Calculated properties

Within HSE06 on r2SCAN geometries, an H atom (of a hydroxyl; nearest O at 0.972 and 2.28 Å; its O has Ga at 1.90 Å (which has 4 O), Zn at 2.07 Å (5 O), In at 2.52 Å (5 O)) at interstitial H (charge -1; as a hydroxyl; nearest metals Ga at 2.5 Å, Zn at 2.5 Å, Ga at 2.9 Å, Zn at 2.9 Å and Zn at 3.2 Å) in amorphous InGaZnO4 of low density (4.75 g/cm³) (remark: such values missed their lab check, which had only other elements; a learned potential made the glass; metals trap two of the electrons, and in HSE06 such forms are almost never as stable as charge +1; includes a lasting rearrangement of the glass) is found to have a quadrupole coupling C_Q of ²H of 0.280 MHz and a field-gradient asymmetry η of 0.05.